When HgCaBa2 (space group P4/mmm) is calculated with DFT (r2SCAN), the density is 4.73 g/cm³, the energy above competing phases is 26 meV/atom, the cohesive energy is 1.96 eV/atom and the states at Fermi level is 1.00 per eV per atom.

We ran DFT-PBEsol on CdSb7As (space group P3m1) and found that its density is 6.92 g/cm³ and its states at Fermi level is 0.31 per eV per atom.

We ran rev-vdW-DF2 on Cu3Sr2O5 (space group Immm) and found that its density is 5.23 g/cm³, its energy above competing phases is 59 meV/atom and its states at Fermi level is 0.32 per eV per atom.

When rock-salt germanium(II) telluride is calculated with r2SCAN+rVV10, the density is 6.33 g/cm³, the energy above competing phases is 49 meV/atom and the cohesive energy is 3.30 eV/atom. In experiments on it, the density is 6.14 g/cm³ (halite). In experiments on GeTe (R3m), the cohesive energy is 589 kJ/mol (heats of formation).

We ran DFT (r2SCAN) on TiWB2O8 (space group I-4m2) and found that its density is 6.26 g/cm³, its energy above competing phases is 40 meV/atom and its cohesive energy is 6.60 eV/atom.

When CsTlO(CO3) (space group P-6) is calculated with DFT (r2SCAN), the density is 5.87 g/cm³, the energy above competing phases is 67 meV/atom and the cohesive energy is 4.44 eV/atom.

We ran DFT (r2SCAN) on mullite-type Ga4Bi2O9 and found that its density is 7.11 g/cm³ and its cohesive energy is 4.57 eV/atom.

We ran DFT (r2SCAN) on Ba2CaGa (space group Cmcm) and found that its density is 3.64 g/cm³ and its cohesive energy is 2.48 eV/atom.

We ran DFT (LDA) on TaS2 (tantalum disulphide) (space group P63/mmc) and found that its density is 7.61 g/cm³ and its states at Fermi level is 0.75 per eV per atom. Measurements on TaS2 (P63/mmc) find a density of 6.86 g/cm³ (hexagonal).

When Ca2N (space group R-3m) is calculated with r2SCAN+rVV10, the density is 2.20 g/cm³, the energy above competing phases is -78 meV/atom, the cohesive energy is 4.01 eV/atom and the states at Fermi level is 0.27 per eV per atom.

We ran r2SCAN+rVV10 on Sn4KP3 (space group R-3m) and found that its density is 4.84 g/cm³, its energy above competing phases is 110 meV/atom, its cohesive energy is 3.30 eV/atom and its states at Fermi level is 0.20 per eV per atom.

We ran DFT (r2SCAN) on Bi2Pb2CaSb2 (space group R-3m) and found that its density is 7.66 g/cm³, its energy above competing phases is -3 meV/atom, its cohesive energy is 2.86 eV/atom and its states at Fermi level is 0.06 per eV per atom.

We ran r2SCAN+rVV10 on cubic perovskite PaKO3 and found that its density is 6.44 g/cm³, its energy above competing phases is -62 meV/atom and its cohesive energy is 6.66 eV/atom.

We ran DFT (r2SCAN) on Th3Cu2P2O4 (space group I4/mmm) and found that its density is 9.28 g/cm³, its energy above competing phases is 4 meV/atom, its cohesive energy is 6.70 eV/atom and its states at Fermi level is 0.01 per eV per atom.

We ran DFT (r2SCAN) on PaCsB2O6 (space group Pmn21) and found that its density is 4.65 g/cm³, its energy above competing phases is 7 meV/atom and its cohesive energy is 6.65 eV/atom.

When Li2PdPt (space group P63/mmc) is calculated with DFT (r2SCAN), the density is 9.61 g/cm³, the energy above competing phases is 3 meV/atom, the cohesive energy is 3.76 eV/atom and the states at Fermi level is 0.29 per eV per atom.